Calculated properties

ZrPtSi2 (space group Pmn21), (100) surface, 8.1 Å film by DFT-PBEsol => average DOS within approximately ±0.2 eV of the Fermi level 0.358 states/eV per atom
monoclinic TaWS₄ (space group Cm, #8), sheet, 3 ML by r2SCAN+rVV10 => average DOS within approximately ±0.2 eV of the Fermi level 0.351 states/eV per atom
Al₂Cu, (001) film, thickness ≈ 13 Å, indexed as {111} in the underlying cubic cell, Ni substituted for the outermost Cu by DFT-r2SCAN => average DOS within approximately ±0.2 eV of the Fermi level 0.403 states/eV per atom
TaTiRu₂, (110) film, ≈9 Å thick, Ru → Ni substitution at the outermost Ru sites by DFT-r2SCAN => average DOS within approximately ±0.2 eV of the Fermi level 0.995 states/eV per atom